[PET-OMat-S (machine-learned potential)] niobium titanium molybdenum nitride Nb2TiMoN4 (P-3m1), Mn_Ti, substitution level 1/4: energy of substitution = 2.4 eV